Calculated properties

Q: What does HSE06 give for V_N near the Si3N4/GaN interface on the polar faces of GaN (2.2 Å inside the a-Si3N4 layer, measured from interface 2 with the N-face (000-1) of GaN, site bonded to 3 Si atoms) (remark: one site in one model; one charge is only metastable; not converged with the cell's size; this method missed its lab check)?
A: The transition level above valence band of GaN (+1/0) is 3.40 eV, the transition level below conduction band of GaN (+1/0) is -0.19 eV, the transition level above valence band of amorphous Si3N4 (+1/0) is 3.06 eV and the transition level below conduction band of amorphous Si3N4 (+1/0) is 1.39 eV.

Q: What does HSE06 give for a Ga vacancy near the interface of SiO2 on the polar faces of GaN (3.3 Å into the GaN from interface 1, the Ga face, (0001), of GaN against SiO2, at a site bonded to 4 N) (remark: one site in one model; a metastable level; a broken-symmetry spin state; this method missed its lab check)?
A: The transition level above valence band of GaN (+1/0) is 0.52 eV, the transition level below conduction band of GaN (+1/0) is 2.69 eV, the transition level above valence band of amorphous SiO2 (+1/0) is 1.55 eV and the transition level below conduction band of amorphous SiO2 (+1/0) is 5.92 eV.

Q: What does HISS give for a near-interface V_Ga-H defect in an Al2O3/GaN(0001) stack (0.8 Å inside GaN from interface 1, Al2O3/GaN on the (0001) Ga face) (remark: one site in one model; a metastable level in HSE06; includes a wider rearrangement of the stack; a broken-symmetry spin state; the same calculation in HSE06 missed its lab check)?
A: The transition level above valence band of GaN (+1/0) is 0.77 eV.